[transition-state theory on HSE06-D3(BJ)//r2SCAN+rVV10] hydroxylated rutile SnO2(110), with 4.7 terminal OH and 4.7 bridging OH per nm², reaction O-SnI3* + H2O → O-SnI2(OH)* + HI (co-reactant's ligand exchange; following O-H* + SnI4 → O-SnI3* + HI; the grafted Sn is bonded to one O and one OH of the surface), 1.29 nm² cell (remark: r2SCAN+rVV10 missed its lab check on barriers; sensitive to the slab's thickness; the products lie above the transition state; the saddle may be that of another motion): log10 reaction rate (s⁻¹ per free site, from the gas, 1 Torr, 100 °C) = -4.6, log10 reaction rate (s⁻¹ per free site, from the gas, 1 Torr, 200 °C) = -2.9, log10 reaction rate (s⁻¹ per free site, from the gas, 1 Torr, 300 °C) = -1.8, log10 reaction rate (s⁻¹ per free site, from the gas, 1 Torr, 400 °C) = -1.0, log_10 k(100 °C) for barrier crossing by the adsorbed reactant (k in s⁻¹) = -2.3, log_10 k(200 °C) for barrier crossing by the adsorbed reactant (k in s⁻¹) = 1.2
[r²SCAN] R3m InGaZnO4 with 25% of the Zn atoms replaced by Sn (3.1×10²¹ cm⁻³), crystal with Ga and Zn in separate layers, periodic array of neutral dopants, at the undoped r2SCAN lattice, a competing form, site symmetry 3m (remark: not checked against measurements): energy relative to the preferred form with site symmetry m = 0.05 eV, average Sn nearest-neighbor distance = 2.177 angstrom, minimum nearest-neighbor bond length d_min of Sn = 2.168 angstrom, maximum nearest-neighbour distance of Sn = 2.205 angstrom, deviation of the tin position from the ideal site = 0.03 angstrom
[rev-vdW-DF2] a-SiO2 with 4.1 surface OH sites per nm², band of the Si-O stretch of OH bonded to Si (the higher in wavenumber of 2 such; one mode per cell) at the reacting site before the step O-H* + O-HfI3* → (O)2HfI2* + HI (earlier: HfI4 binds at O-H and loses I as HI), 1.5 nm² per periodic cell (remark: such values missed their lab check in r2SCAN+rVV10; one small patch, and a learned potential made the glass): harmonic frequency ω = 1026 cm-1
[DD-r2SCAN + one-dimensional multiphonon theory with HSE06 coupling] 4H-SiC [P6_3mc, #186], Si vacancy paired with a vanadium-for-Si substitution, hexagonal and quasi-cubic Si sites, net spin 0 μB at charge +1 and 1 μB at charge 0, metastable configuration at charge +1 (remark: the same atoms are lower as another defect; the spin is unsure; may be a broken-symmetry spin state; such values missed their lab check badly, and real capture can be far faster): direct nonradiative multiphonon hole capture cross section at T = 300 K, initial charge state 0 = 5.9e-15 cm²
[r²SCAN] TaAl3 [I4/mmm], D022 structure, under a constant hydrostatic pressure of 8 GPa, in tension along [100], other stresses relaxed, stress and strain counted from the hydrostatic state: true stress at 1% tensile strain = 2.52 GPa, true stress at 2.5% tensile strain = 6.27 GPa, true stress at 5% tensile strain = 12.3 GPa, true stress at 7.5% tensile strain = 17.7 GPa, true stress at 10% tensile strain = 22.2 GPa, true stress at 12.5% tensile strain = 25.7 GPa
[PBE0-D3(BJ)/SMD//B3LYP-D4 with no outer waters] the aqueous conversion of [Pb(H3SiO4)2(H2O)2] (distorted seesaw, singlet, ligand bound by 2 O, protonated at O ×6) to [Pb(H3SiO4)(H4SiO4)(OH)(H2O)] (seesaw, singlet, ligand bound by 1 O and 1 OH, protonated at O ×6 and coordinated O), balanced by liquid water; ligand, in any protonation state: silicate (remark: not checked against measurements): standard Gibbs free energy change at 25 °C = 7.5 kJ mol⁻¹
[RPBE ΔSCF on r2SCAN+rVV10 geometries] (2×2)-O_hcp/Ru(0001) at θ_O = 0.25, C atom (bonded to 2 H, N and C) of intact adsorbed HNEtMe, adsorption density 0.99 nm⁻² (remark: its lab check passed, but had no case like this): BE(C 1s) relative to the Fermi edge with single-line experimental calibration = 285.44 eV
[rev-vdW-DF2] CH2OH on the hfac-covered Rh(111) surface (1.3 hfac nm⁻²), 1.57 nm² cell, hfac: hexafluoroacetylacetonate (remark: this method missed its lab check on clean surfaces): formation energy referenced to gas-phase CH4, H2O and H2 = 0.56 eV